First-principles data

Crystal  Symmetry  Method  Result
ThRb₃Br₇  Cm, monoclinic  r2SCAN+rVV10  average volume of rubidium atoms by Bader partitioning 29.1 Å3; average volume of thorium atoms by Bader partitioning 21.1 Å3; average volume of bromine atoms by Bader partitioning 41.6 Å3
K₂O₂  Cmce, orthorhombic  DFT (r2SCAN)  average volume of potassium atoms by Bader partitioning 20.0 Å3; average volume of oxygen atoms by Bader partitioning 16.7 Å3